Computed values

At the r²SCAN+rVV10 level, Ni_3 cluster on the clean Ti-terminated TiN(111) surface (lowest form found, unreacted with the surface) (remark: this method missed its lab check; the program warned about an electronic state; the slab's magnetism may be an artefact) shows a binding energy per atom against isolated adatoms (positive if bound) of 0.24 eV, an energy to detach one atom as an isolated adatom of 0.48 eV, an energy per atom relative to the bulk metal of 0.11 eV and a binding energy per atom against free atoms (positive if bound) of 4.74 eV.
According to rev-vdW-DF2, a cluster of 3 Al atoms on Si(111) with each top Si atom bonded to one CH3 (lowest form found, unreacted with the surface) (remark: the same calculation in r2SCAN+rVV10 missed its lab check) has a binding energy per atom against isolated adatoms (positive if bound) of 1.13 eV, an energy to detach one atom as an isolated adatom of 1.94 eV, an energy per atom relative to the bulk metal of 1.98 eV and a binding energy per atom against free atoms (positive if bound) of 1.37 eV.